formula & case & functional & remark & infrared intensity (per cell, field normal to the surface) [km/mol] \\
\hline
Q³ α-cristobalite SiO$_2$(101) surface (4.9 SiOH nm⁻²) & band of the O-H stretch of hydrogen-bonded OH bonded to In and Si (one mode per cell) at the reacting site after the step In-O-H* + HfCl4 → In-O-HfCl3* + HCl (earlier: InMe3 binds at O-H and loses Me as CH4, then H2O replaces the grafted group's Me with OH, releasing CH4 (twice)), supercell cross-section 1.6 nm² & r2SCAN+rVV10 & not checked against measurements; the product may have lower forms & 73 \\
InGaZnO$_4$ (amorphous, surface OH: 6.9 nm⁻²) & band of the antisymmetric C-H stretch of CH3 bonded to Si (the lower in wavenumber of 2 such; one mode per cell) at the reacting site after the step O-H* + O-SiMe2(NMe2)* → (O)2SiMe2* + HNMe2 (earlier: SiMe2(NMe2)2 binds at O-H and loses NMe2 as HNMe2), supercell cross-section 1.2 nm² & PBEsol & not checked against measurements; one small patch, and a learned potential made the glass; the product may have lower forms & 2.0 \\
otherwise hydrogen-covered silicon (110) face & band of the bend of SiH bonded to three Si (the lower in wavenumber of 2 such; 2 modes per cell) at the reacting site after the step Ge2H6(g) → GeH3* + GeH3* (at two bonded surface atoms (bare Si and bare Ge)), supercell cross-section 1.3 nm² & PBEsol & not checked against measurements; the product may have lower forms & 0.8 \\